First-principles data

Task: estimate the HSE06 on r2SCAN geometries result for an O atom (bonded to 3 In and 1 Zn at 1.98 to 2.35 Å) in amorphous In-Zn-O with In:Zn = 2:1 (no defects, quench #5) (remark: such values missed their lab check; a learned potential made the glass).
Answer: ¹⁷O QCC (C_Q) 2.25 MHz

Q: What does r2SCAN+rVV10//rev-vdW-DF2 give for the reaction SiH2Cl2* → SiHCl2* + H* on Si-terminated NbSi2(10-12) precovered with 3.9 N(CH3)2 per nm² (1.53 nm² cell) (remark: the same calculation in rev-vdW-DF2 missed its lab check on clean surfaces' barriers; the surface itself rearranges; the layer rearranges into a higher form than its reference, and a lower one may exist; getting through the layer probably has a higher barrier)?
A: The reverse barrier referenced to the products adsorbed separately is 0.35 eV and the transition-state level on the energy profile, with the gas-phase reactant as zero is -0.25 eV.

Task: estimate the transition-state theory on r2SCAN+rVV10 result for a single W adatom on bare CoSi2(111), ending in a Si-Co-Si trilayer (remark: this method missed its lab check on barriers).
Answer: jump rate per path along the easiest diffusion direction at 25 °C 2.6e-38 s⁻¹, jump rate per path along the easiest diffusion direction at 100 °C 3.5e-28 s⁻¹, jump rate per path along the easiest diffusion direction at 250 °C 1.2e-16 s⁻¹ and jump rate per path along the easiest diffusion direction at 400 °C 2.9e-10 s⁻¹

Task: estimate the r2SCAN+rVV10//rev-vdW-DF2 result for CH2F2* on Rh(100) (remark: the same calculation in rev-vdW-DF2 missed its lab check).
Answer: energy of adsorption (negative = exothermic) -0.34 eV and energy of formation from HF(g), CH4(g) and H2(g) 1.48 eV

Task: estimate the ωB97X-D3(BJ) result for the gas-phase abstraction SiCl4 + GeH3 → SiCl3 + GeH3Cl.
Answer: entropy of the doublet transition state relative to the separated reactants at 298 K and 1 bar -113.8 J/(mol K) and ZPE contribution to ΔH‡ relative to the separated reactants on the doublet surface 2.7 kJ/mol

Task: estimate the DFT (r2SCAN) result for an O atom (bonded to 1 Ga and 3 Zn; to 2 Ga and 3 Zn without the defect; 2.33 Å from the defect) at an O vacancy holding one H (charge +1; as H on metal; the missing O was bonded to 2 Ga and 2 Zn; nearest metals Zn at 1.9 Å, Ga at 1.9 Å, Zn at 2.4 Å, Ga at 2.4 Å and Zn at 3.4 Å) in amorphous Ga-Zn-O with Ga:Zn = 2:1 (remark: not checked against measurements; a learned potential made the glass; without the cell's charged background, about 0.2 eV higher per unit of positive charge; with the core hole its sign may differ).
Answer: O 1s binding energy shift without final-state effects, relative to the O average in the defect-free film 0.56 eV and O 1s binding energy shift in the initial-state approximation, relative to the same atom without the defect 0.40 eV

Task: estimate the DD-PBE0 result for F interstitial defect in amorphous In2O3 (at a site where it rests at charge -1 as a fluoride ion, with F bonded to In at 2.20 Å, In at 2.27 Å, In at 2.45 Å, In at 2.48 Å, Fermi level at the conduction band minimum, against ½F2) (remark: a learned potential made the glass; not checked against measurements; one site in one model).
Answer: formation energy of the defect in the -1 charge state -2.65 eV

Q: What does ωB97M-V/C-PCM//B3LYP-D4 give for the aqueous cleavage of the Al-N bond of Al(OH)F(H2O)-NHAl(OH)2(H2O) (a cluster model of AlN) by HF2⁻ (3 further explicit waters, etchant at 1 mol/L, a path on which the metal first binds the new group) (remark: this method missed its lab check; the change with temperature is unreliable; rough, as its top isn't a saddle; the metal has fewer neighbors than in many solids, so may react far more easily than its film; the metal may hold too few waters; ωB97M-V's barriers on metals are below measured ones; forms with a further bridge, which can be much lower, were left out)?
A: The log10 of the Eyring rate constant per bond (s⁻¹) at 80 °C and 1 M etchant is 5.7.